DFT results

ordered Hg0.2Cd0.8S (I-4) | HSE06 | formation energy -0.67 eV/atom
CuNiSe2 (P3m1) | r²SCAN | formation energy -0.20 eV/atom